DFT results

Formula & Space group & System & Functional & Remark & Result \\
\hline
tetragonal Cu$_2$MgGeTe$_4$ & I$\bar{4}$2m & lithium at the magnesium position, at the defect's most favorable μ limit & r2SCAN+rVV10 with HSE06 band edges & - & defect formation energy E^f for a mid-gap Fermi level -0.02 eV \\
monoclinic WO(P$_2$O$_7$) & C2/m & hydrogen at an interstitial site & r2SCAN+rVV10 with HSE06 band edges & further charges may be stable & ZPL position for hole capture by a center of charge 0 2.60 eV; Franck–Condon shift for hole capture at charge 0 0.77 eV; mean energy of the phonons coupled to hole capture by a centre of charge 0 124 meV; Huang–Rhys factor S (lower bound, hole capture, q = 0) 6.2; classical barrier for nonradiative hole capture in charge state 0 1.10 eV; photoluminescence peak energy for radiative recombination of a valence-band hole with the defect in charge state 0 1.84 eV \\
o-HfO$_2$ & Pca2$_1$ & tantalum–aluminum defect pair (Ta$_{\mathrm{Hf}}$–Al$_{\mathrm{Hf}}$) & PBE0 & some electrons of Al_Hf–Ta_Hf(-4) may be the host's own; Al_Hf–Ta_Hf(-4) may not be converged; some electrons of Ta_Hf(-3) may be the host's own & binding energy of the complex for (Al$_{\mathrm{Hf}}$-Ta$_{\mathrm{Hf}}$)$^{-4}$ formed from Al$_{\mathrm{Hf}}^{-1}$ + Ta$_{\mathrm{Hf}}^{-3}$ (positive if bound) -0.14 eV \\
baddeleyite (ZrO$_2$) & - & hydrogen–chlorine defect pair (H$_{\mathrm{i}}$–Cl$_{\mathrm{O}}$) & HSE06 hybrid DFT & the host may rearrange around Cl_O(+3) & binding energy of the complex for Fermi level at the host's own trapped hole's level (positive if bound) -0.25 eV \\
tetragonal NiSi$_3$P$_4$(001) slab & I$\bar{4}$2m & outermost layer half a layer of NiSi, subsurface 2 P, from the bulk band edges & r2SCAN meta-GGA & - & electron affinity χ 4.18 eV \\
orthorhombic La$_4$CoSnBi(001) slab & Cmcm & outermost layer 2 La, subsurface La$_2$CoSnBi & r2SCAN meta-GGA & - & E$_{vac}$ − E$_F$ 2.46 eV \\
rutile SnO2 & P42/mnm & vacancy of O next to interstitial H & HSE06 hybrid DFT & the atom fills the vacancy & μ$_{spin}$(q = +1) 0 μB \\
Zn2SnSiN4 & Pmn21 & Sn vacancy & r2SCAN with HSE06 band edges & - & ZPL position for hole capture by a center of charge +1 1.52 eV; Franck–Condon shift for hole capture at charge +1 0.58 eV; mean energy of the phonons coupled to hole capture by a centre of charge +1 77 meV; Huang–Rhys factor S (lower bound, hole capture, q = +1) 7.6; classical barrier for nonradiative hole capture in charge state +1 0.38 eV; photoluminescence peak energy for radiative recombination of a valence-band hole with the defect in charge state +1 0.94 eV \\
tetragonal K$_2$Mg$_2$AsP & P4mm & cobalt at the magnesium position, at the defect's most favorable μ limit & r2SCAN+rVV10 with HSE06 band edges & - & defect formation energy E^f for a mid-gap Fermi level 1.11 eV \\
tetragonal GdFe$_4$Al$_8$(100) slab & I4/mmm & outermost layer Al, subsurface Al and 4 Fe and, on the other side, outermost layer GdAl$_4$, subsurface Al & r2SCAN meta-GGA & - & average surface energy 1.63 J m-2; azimuthally averaged mean surface stress (tensile > 0) 1.3 N/m \\
monoclinic Ba$_6$PtAs$_2$ & C2/m & - & r2SCAN+rVV10 & - & NN Ba–Pt separation 3.12 Å; NN Ba–As separation 3.20 Å \\
orthorhombic Ni$_3$B & Pnma & dilute oxygen at the boron position & r2SCAN meta-GGA & - & solution energy E$_{sol}$ at solute saturation 3.72 eV; volume change 3.4 Å³ per solute atom \\
orthorhombic SrNi$_2$P$_4$(010) slab & Fddd & outermost layer 2 P, subsurface SrNi$_2$ & r2SCAN meta-GGA & - & surface energy γ 1.03 J m-2 \\
orthorhombic NiFeO(PO$_4$) & Pnma & (100) face, outermost layer O, subsurface FeO$_2$P, from the bulk band edges & r2SCAN+U & - & electron affinity χ 5.97 eV \\
orthorhombic La$_3$SiN$_4$F(100) slab & Pnma & outermost layer NF, subsurface 2 La & r2SCAN meta-GGA & - & surface energy γ 1.45 J m-2 \\
hexagonal NaBaPdH$_3$(10$\bar{1}$0) slab & P6$_3$/mmc & outermost layer BaPdH, subsurface 2 H & r2SCAN meta-GGA & - & surface energy γ 0.55 J m-2 \\